[LAK on r2SCAN geometries] amorphous In-Ga-Zn-O (In:Ga:Zn = 3:1:1), In atom (bonded to 6 O; 3.42 Å from the defect) at an O vacancy (charge +2; the missing O was bonded to 1 In and 2 Ga; nearest metals Ga at 2.1 Å, Ga at 2.2 Å, In at 2.8 Å, In at 3.4 Å and In at 3.5 Å) (remark: such values missed their lab check, which had only other elements; a learned potential made the glass): ¹¹⁵In nuclear quadrupole coupling constant (C_Q) = -296 MHz
[r2SCAN] amorphous In-Ga-Zn oxide (In:Ga:Zn = 4:1:1), In atom (bonded to 5 O; 2.68 Å from the defect) at an O vacancy (charge 0; the missing O was bonded to 4 In; nearest metals In at 1.8 Å, In at 2.0 Å, In at 2.4 Å, In at 2.7 Å and In at 3.6 Å) (remark: such values missed their lab check, which had only other elements; a learned potential made the glass; it may ionize in a larger cell): ¹¹⁵In nuclear quadrupole coupling constant (C_Q) = 318 MHz, quadrupole asymmetry parameter η = 0.64
[HSE06 on r2SCAN geometries] amorphous InZnO_x (In/Zn = 2/1), In atom (bonded to 5 O; to 6 O without the defect; 2.44 Å from the defect) at an O vacancy holding one H (charge +1; as H on metal; the missing O was bonded to 4 In; nearest metals In at 1.9 Å, In at 2.1 Å, In at 2.4 Å, In at 2.6 Å and In at 3.3 Å) (remark: such values missed their lab check, which had only other elements; a learned potential made the glass): ¹¹⁵In nuclear quadrupole coupling constant (C_Q) = 271 MHz
[HSE06 on r2SCAN geometries] In2O3 with an amorphous structure, In atom (bonded to 5 O; 2.74 Å from the defect) at interstitial H (charge -1; as a hydroxyl; nearest metals In at 2.3 Å, In at 2.7 Å, In at 2.7 Å, In at 2.8 Å and In at 3.1 Å) (remark: such values missed their lab check, which had only other elements; a learned potential made the glass; it may ionize in a larger cell; metals trap two of the electrons, and in HSE06 such forms are almost never as stable as charge +1; includes a lasting rearrangement of the glass): ¹¹⁵In nuclear quadrupole coupling constant (C_Q) = 183 MHz